Calculated properties

GGA-PBEsol run on cubic CoFe3 (space group Pm-3m) (remark: doubtful) finished: formation enthalpy = 0.08 eV/atom
PET-OMat-S+D3(BJ) (machine-learned potential) run on monoclinic ordered Sn0.5Si2.5N4 (space group Pm) finished: formation enthalpy = -0.95 eV/atom
DFT-LDA run on hexagonal TiNbS4 (space group P-6m2) (remark: doubtful: it includes the strain energy of another functional's geometry) finished: formation enthalpy = -1.39 eV/atom
GGA-PBE run on trigonal Ga3Sc2AlN6 (space group P3m1) (remark: doubtful: it includes the strain energy of another functional's geometry) finished: formation enthalpy = -0.97 eV/atom
SevenNet-0 (machine-learned potential) run on Au3Pd3In2Sn (space group P3m1) finished: formation enthalpy = -0.23 eV/atom
GGA-PBE run on beta-quartz GeO2 (space group P6222) finished: formation enthalpy = -1.54 eV/atom; vs measured: GeO2 (phase not stated): formation enthalpy -580 kJ/mol (298 K)
GGA-PBE run on rhombohedral Ga4InAsSb4 (space group R3m) finished: formation enthalpy = -0.15 eV/atom
r²SCAN run on SrHfS3 (space group P3m1) finished: formation enthalpy = -1.84 eV/atom
PBE+U run on monoclinic CrCa4O6 (space group C2/c) finished: formation enthalpy = -2.99 eV/atom
DFT-LDA run on Ca4ZnO5 (space group I4/mmm) finished: formation enthalpy = -2.88 eV/atom
PET-OMAD-S+D3(BJ) (machine-learned potential) run on tetragonal Ga3As2Bi (space group I-4m2) finished: formation enthalpy = -0.10 eV/atom
AM05 run on monoclinic NiMn3F8 (space group P2/m) finished: formation enthalpy = -2.19 eV/atom
SCAN run on trigonal ordered Ge0.875Si0.125 (space group P3m1) (remark: doubtful: it includes the strain energy of another functional's geometry) finished: formation enthalpy = 0.02 eV/atom
optB88-vdW run on triclinic Hg4SeTe2S (space group P1) (remark: doubtful: it includes the strain energy of another functional's geometry) finished: formation enthalpy = -0.08 eV/atom
GGA-PBE run on tetragonal Fe2Tb5Si (space group I4/mcm) finished: formation enthalpy = -0.19 eV/atom
revPBE run on rhombohedral AlInCd3O6 (space group R3m) (remark: doubtful: it includes the strain energy of another functional's geometry) finished: formation enthalpy = -1.23 eV/atom
SevenNet-0 (machine-learned potential) run on TaNb5C3N3 (space group Cm) finished: formation enthalpy = -0.79 eV/atom
PET-OMat-S (machine-learned potential) run on CoCl2, atomically thin sheet finished: formation enthalpy = -0.76 eV/atom
r²SCAN run on trigonal Bi2Pt (space group P31m) finished: formation enthalpy = -0.22 eV/atom
GGA-PBEsol run on trigonal GaAl4B7N12 (space group P3m1) finished: formation enthalpy = -0.96 eV/atom
PET-MAD-S 1.6 (machine-learned potential) run on rhombohedral TaGaK4Cl12 (space group R-3m) finished: formation enthalpy = -1.87 eV/atom
GGA-PBEsol run on orthorhombic TiLaNSe2 (space group I212121) finished: formation enthalpy = -1.46 eV/atom
GGA-PBE run on CdHgZnS3 (space group P3m1) finished: formation enthalpy = -0.49 eV/atom
PET-MAD-S 1.6 (machine-learned potential) run on cubic SnK4S4 (space group P-43m) finished: formation enthalpy = -1.18 eV/atom
DFT-LDA run on rhombohedral Ni3FeAg2O8 (space group R-3m) finished: formation enthalpy = -1.03 eV/atom
PBE+D3(BJ) run on InGaBiBr (space group P63mc) finished: formation enthalpy = -0.25 eV/atom
GGA-PBEsol run on tetragonal GeSc2Te4 (space group I-4m2) finished: formation enthalpy = -0.81 eV/atom
SevenNet-0 (machine-learned potential) run on trigonal GaIn4ScN6 (space group P3m1) finished: formation enthalpy = -0.30 eV/atom
r²SCAN run on Ga2Al4N3Sb3 (space group P3m1) (remark: doubtful: it includes the strain energy of another functional's geometry) finished: formation enthalpy = -0.37 eV/atom
DFT-LDA run on B2CS (space group P3m1) (remark: doubtful: it relaxed to a cell whose proportions differ from the given one's by over 8%) finished: formation enthalpy = -0.12 eV/atom
PET-OMat-S+D3(BJ) (machine-learned potential) run on trigonal Bi3Te2Se (space group P3m1) finished: formation enthalpy = -0.22 eV/atom
PET-MAD-S 1.6 (machine-learned potential) run on rhombohedral PbSiCSn (space group R3m) (remark: doubtful: it includes the strain energy of another functional's geometry) finished: formation enthalpy = 0.22 eV/atom